Compound, Symmetry, Method, Result
CaSb2F12, P-1, HSE06, calculated E_g (1L) 7.75 eV
PdPtS4, "C2/m, No. 12", r2SCAN+rVV10, calculated E_g (1L) 1.34 eV; calculated smallest direct gap of the isolated layer 1.45 eV; calculated single-layer band gap including spin-orbit interaction 1.29 eV
ZrTeSe4, "C2/m, No. 12", r2SCAN+rVV10, calculated E_g (1L) 1.13 eV; calculated smallest direct gap of the isolated layer 1.21 eV; calculated single-layer band gap including spin-orbit interaction 1.06 eV
TaWS4, Pm, r2SCAN+rVV10, calculated E_g (1L) 0.00 eV
LiZnCl3, "Cmc2_1, No. 36", HSE06, calculated E_g (1L) 6.27 eV
SnO, "Pbcm, No. 57", HSE06, calculated E_g (1L) 2.96 eV
C14H8N2O6U, P-1, r2SCAN+rVV10, calculated E_g (1L) 1.71 eV; calculated single-layer band gap including spin-orbit interaction 1.56 eV
Al2Se2S, C2/m, HSE06, calculated E_g (1L) 3.06 eV
ZrSeS, "P2_1/m, No. 11", HSE06, calculated E_g (1L) 1.47 eV
Li2SeI6, "R-3, No. 148", HSE06, calculated E_g (1L) 2.52 eV
ScSe2, "P-1, No. 2", HSE06, calculated E_g (1L) 2.59 eV
SnSe2, "P6_3mc, No. 186", HSE06, calculated E_g (1L) 1.47 eV
V3OI7, P3m1, HSE06, calculated E_g (1L) 1.26 eV
MgRhF6, "C2/m, No. 12", r2SCAN+rVV10, calculated E_g (1L) 0.56 eV; calculated monolayer minimum same-spin direct bandgap 0.57 eV
GaSnBiTe, "R3m, No. 160", HSE06, calculated E_g (1L) 0.68 eV
Ca5O4(OH)2, "P-3m1, No. 164", HSE06, calculated E_g (1L) 4.28 eV
C14H14MnN2O5S2, "C2/c, No. 15", HSE06, calculated E_g (1L) 3.56 eV
SnF2, C2/m, HSE06, calculated E_g (1L) 5.39 eV
TeSe4, "Cc, No. 9", HSE06, calculated E_g (1L) 1.36 eV
PbY2I2, "R-3m, No. 166", r2SCAN+rVV10, calculated E_g (1L) 0.28 eV; calculated smallest direct gap of the isolated layer 0.80 eV; calculated single-layer band gap including spin-orbit interaction 0.00 eV
Na2UI6, "R-3, No. 148", HSE06, calculated E_g (1L) 2.83 eV
MgCr2F12, P-1, HSE06, calculated E_g (1L) 2.89 eV
Sr3ZnAl, "Cmcm, No. 63", r2SCAN+rVV10, calculated E_g (1L) 0.00 eV
PtS2, "Pbca, No. 61", HSE06, calculated E_g (1L) 3.03 eV
TlTaOBr4, C2, HSE06, calculated E_g (1L) 2.36 eV
C14H14Cl2N4Pb, "P2/c, No. 13", HSE06, calculated E_g (1L) 1.92 eV
PtSnTe4, "P2/m, No. 10", HSE06, calculated E_g (1L) 0.40 eV
AuAsSe, "Pca2_1, No. 29", HSE06, calculated E_g (1L) 1.82 eV
SnGeTe2, "Pnma, No. 62", HSE06, calculated E_g (1L) 1.96 eV
As2O3, "P2_1/c, No. 14", HSE06, calculated E_g (1L) 5.58 eV
FeTaTe4, Pmn21, r2SCAN+rVV10, calculated E_g (1L) 0.00 eV
FeRuS2, "P-4m2, No. 115", r2SCAN+rVV10, calculated E_g (1L) 0.00 eV